First-principles data

clean Si(001)-2×1, reaction As4(g) → As4* (adsorption of a growth species), 2.36 nm² cell | r²SCAN+rVV10 (remark: not checked against measurements) | adsorbate binding energy Eb (negative if bound) -1.32 eV
B adsorbed on Al-terminated RuAl(100), 1.4 B atoms/nm², most stable site | r²SCAN+rVV10 on rescaled rev-vdW-DF2 geometries (remark: the same calculation in rev-vdW-DF2 missed its lab check on pure metals) | B chemisorption energy (gas ref. BH3 − 3/2 H2, exothermic negative) 0.76 eV
AlMe2Cl adsorbed on AlN(10-10), with one NH2 on each top Al and one H on each top N, coverage 1.08 per nm², intact | rev-vdW-DF2//r²SCAN+rVV10 (remark: not checked against measurements) | binding energy relative to ½ (Me2AlCl)2 in the gas phase (negative = more stable than the free molecule) -0.94 eV
clean (110) surface of GaAs, reaction GaCH3(g) → GaCH3* (adsorption of a growth species), 1.35 nm² cell | ωB97M-V//r²SCAN+rVV10 (remark: not checked against measurements) | adsorbate binding energy Eb (negative if bound) -1.56 eV
AlCl3/β-Si3N4(0001) adsorption system, bare surface, coverage 0.67 per nm², intact | r²SCAN+rVV10 in VASP (remark: not checked against measurements; the surface is metastable, as it has a lower form; at best metastable, as a reacted form is lower in r2SCAN+rVV10) | adsorption energy E_ads, with ½ E(Al2Cl6) as the adsorbate reference -3.53 eV
isolated Ar atom on free-standing pristine single-layer 1H-WS2 | RPBE-D3(0) on r²SCAN+rVV10 geometries (remark: r2SCAN+rVV10 missed its lab check on the few such cases measured) | E(physisorbed system) − E(clean surface) − E(free adsorbate) -0.109 eV
one H2O molecule on free-standing monolayer h-BN with a divacancy | rev-vdW-DF2 on r²SCAN+rVV10 geometries (remark: r2SCAN+rVV10 missed its lab check on the few such cases measured; the molecule can also react with the sheet) | E(physisorbed system) − E(clean surface) − E(free adsorbate) -0.215 eV
atomic chlorine adsorbed on the Al–Ni-terminated (110) surface of NiAl, 1.4 Cl atoms/nm², most stable site | BEEF-vdW on rescaled rev-vdW-DF2 geometries (remark: the same calculation in rev-vdW-DF2 missed its lab check on pure metals) | adsorption energy (Cl taken from gaseous HCl minus ½ H2, negative if exothermic) -0.93 eV
AlCl3 on GaN(0001) with Cl:top-Ga = 3:4, coverage 0.95 per nm², intact | ωB97M-V//r²SCAN+rVV10 (remark: not checked against measurements; the slab has an unscreened polarization field) | adsorption energy E_ads, with ½ E(Al2Cl6) as the adsorbate reference 0.09 eV
atomic C on the Co/Si-terminated CoSi(100) surface, 1.3 C atoms/nm², most stable site | rev-vdW-DF2 (remark: this method missed its lab check on pure metals; the clean slab may be magnetic) | ΔE_ads(C) vs. CH4(g) − 2 H2(g) (< 0 exothermic) 2.56 eV
one Kr atom on free-standing monolayer h-BN with a four-atom hole (one N and its three neighbours) whose 6 rim atoms are replaced by O | RPBE-D3(0) on r²SCAN+rVV10 geometries (remark: r2SCAN+rVV10 missed its lab check on the few such cases measured) | E(physisorbed system) − E(clean surface) − E(free adsorbate) -0.116 eV
AlMe2Cl adsorbed on InP(100)-(2×2), ending in P dimers with one H each, coverage 0.72 per nm², intact | r²SCAN+rVV10 (remark: not checked against measurements; at best metastable, as a reacted form is lower in r2SCAN+rVV10) | binding energy relative to ½ (Me2AlCl)2 in the gas phase (negative = more stable than the free molecule) -0.69 eV
atomic oxygen adsorbed on the Ni–Si-terminated (111) surface of NiSi, axes b < a < c, 1.3 O atoms/nm², most stable site | r²SCAN+rVV10 on rescaled rev-vdW-DF2 geometries (remark: the same calculation in rev-vdW-DF2 missed its lab check on pure metals) | formation energy of adsorbed O from H2O(g) with H2(g) as by-product (negative means exothermic) -1.45 eV
AlCl3/monoclinic HfO2(-111) adsorption system, bare surface, coverage 0.76 per nm², intact | ωB97M-V//r²SCAN+rVV10 (remark: not checked against measurements) | adsorption energy E_ads, with ½ E(Al2Cl6) as the adsorbate reference -3.01 eV
AlCl3 on the bare Y2O3(111) surface, bixbyite structure, coverage 0.52 per nm², intact | ωB97M-V//r²SCAN+rVV10 (remark: not checked against measurements; at best metastable, as a reacted form is lower in r2SCAN+rVV10) | adsorption energy E_ads, with ½ E(Al2Cl6) as the adsorbate reference -3.47 eV
AlCl3 adsorbed on bare monoclinic ZrO2(001), coverage 0.93 per nm², intact | HSE06-D3//r²SCAN+rVV10 (remark: not checked against measurements; the surface is metastable, as it has a lower form; at best metastable, as a reacted form is lower in r2SCAN+rVV10) | adsorption energy E_ads, with ½ E(Al2Cl6) as the adsorbate reference -3.19 eV
isolated He atom on free-standing pristine single-layer 1H-WSe2 | RPBE-D3(0) on r²SCAN+rVV10 geometries (remark: r2SCAN+rVV10 missed its lab check on the few such cases measured) | E(physisorbed system) − E(clean surface) − E(free adsorbate) -0.039 eV | intrapore well energy relative to the isolated guest 4.92 eV
clean Si(001)-(2×1) capped with a single atomic layer of As, reaction Sb2(g) → Sb2* (adsorption of a growth species), 2.36 nm² cell | r²SCAN+rVV10 (remark: not checked against measurements; includes a rearrangement of the surface) | adsorbate binding energy Eb (negative if bound) -2.64 eV
AlCl3 on clean Cu2O(111), coverage 0.81 per nm², intact | rev-vdW-DF2//r²SCAN+rVV10 (remark: not checked against measurements; distant slab atoms move, so it may depend on the cell's size; the surface is metastable, as it has a lower form) | adsorption energy E_ads, with ½ E(Al2Cl6) as the adsorbate reference -2.47 eV
atomic O on the Cu(111) surface, 2.0 O atoms/nm², most stable site | r²SCAN+rVV10 on rescaled rev-vdW-DF2 geometries (remark: the same calculation in rev-vdW-DF2 missed its lab check on pure metals) | formation energy of adsorbed O from H2O(g) with H2(g) as by-product (negative means exothermic) 0.60 eV
one Ar atom on free-standing pristine monolayer InSe | HSE06-D3(BJ) on r²SCAN+rVV10 geometries (remark: r2SCAN+rVV10 missed its lab check on the few such cases measured) | E(physisorbed system) − E(clean surface) − E(free adsorbate) -0.115 eV | intrapore well energy relative to the isolated guest 2.35 eV
AlMe2Cl adsorbed on 4H-SiC(0001), with one H on each top Si atom, coverage 1.02 per nm², intact | ωB97M-V//r²SCAN+rVV10 (remark: not checked against measurements) | binding energy relative to ½ (Me2AlCl)2 in the gas phase (negative = more stable than the free molecule) 0.23 eV
AlMe3 adsorbed on hydroxylated wurtzite ZnO(10-10), with 3.0 terminal OH, 3.0 bridging OH and 3.0 H2O per nm², coverage 0.75 per nm², intact | ωB97M-V//r²SCAN+rVV10 (remark: not checked against measurements; a bond of the surface opens) | adsorption energy referenced to half a gas-phase Al2Me6 dimer -1.11 eV
H-terminated InN(0001), reaction GaCl(g) → GaCl* (adsorption of a growth species), H on three top atoms in four, 1.30 nm² cell | HSE06-D3(BJ)//r²SCAN+rVV10 (remark: not checked against measurements) | adsorbate binding energy Eb (negative if bound) -1.58 eV
AlCl3 adsorbed on the clean W(110) surface, coverage 0.88 per nm², intact | vdW-DF2 (remark: the same calculation in r2SCAN+rVV10 missed its lab check; at best metastable, as a reacted form is lower in r2SCAN+rVV10) | adsorption energy E_ads, with ½ E(Al2Cl6) as the adsorbate reference -1.17 eV
AlMe3 adsorbed on bare α-quartz SiO2(0001), closed by siloxane bridges, coverage 0.70 per nm², intact | rev-vdW-DF2//r²SCAN+rVV10 (remark: not checked against measurements) | adsorption energy referenced to half a gas-phase Al2Me6 dimer -0.02 eV
one H2 molecule on free-standing graphene with a 21.8° tilt boundary of pentagons and heptagons | HSE06-D3(BJ) on r²SCAN+rVV10 geometries (remark: r2SCAN+rVV10 missed its lab check on the few such cases measured) | E(physisorbed system) − E(clean surface) − E(free adsorbate) -0.065 eV
atomic Cl on the Al-terminated Al3Ta(110) surface, 1.4 Cl atoms/nm², most stable site | r²SCAN+rVV10 on rescaled rev-vdW-DF2 geometries (remark: the same calculation in rev-vdW-DF2 missed its lab check on pure metals) | adsorption energy (Cl taken from gaseous HCl minus ½ H2, negative if exothermic) -1.62 eV
AlMe2Cl adsorbed on bare hexagonal La2O3(0001), coverage 0.83 per nm², intact | ωB97M-V//r²SCAN+rVV10 (remark: not checked against measurements) | binding energy relative to ½ (Me2AlCl)2 in the gas phase (negative = more stable than the free molecule) -2.21 eV
one Ar atom on free-standing monolayer 1H-MoS2 with one Mo vacancy | HSE06-D3(BJ) on r²SCAN+rVV10 geometries (remark: r2SCAN+rVV10 missed its lab check on the few such cases measured) | E(physisorbed system) − E(clean surface) − E(free adsorbate) -0.126 eV
one N2 molecule on free-standing pristine monolayer 1H-MoS2 | r²SCAN+rVV10 (remark: r2SCAN+rVV10 missed its lab check on the few such cases measured) | E(physisorbed system) − E(clean surface) − E(free adsorbate) -0.091 eV
clean Si(001)-(2×1) capped with a single atomic layer of Ge, reaction As2(g) → As2* (adsorption of a growth species), 2.36 nm² cell | r²SCAN+rVV10 (remark: not checked against measurements) | adsorbate binding energy Eb (negative if bound) -3.03 eV